Computed values

compound	space group	case	theory	remark	result
Ga3Al3N5As	Cm	-	r2SCAN	-	density of states within about 0.4 eV of the Fermi level 0.042 states/eV per atom
B2 AgMg	No. 221	-	EAM (force field)	without LO-TO splitting	highest zone-center phonon frequency 236 cm-1
ordered Hf₀.₇₅Ti₀.₂₅N	No. 11	+2.4% biaxial strain in the (100) plane	PBE	-	density of states within about 0.4 eV of the Fermi level 0.329 states/eV per atom
hafnium niobium oxide Hf₃NbO₈	No. 115	+1.6% biaxial strain in the (110) plane	PBE	doubtful: the average over energy may be far from the value at the Fermi level itself, and can even change the other way	density of states within about 0.4 eV of the Fermi level 0.260 states/eV per atom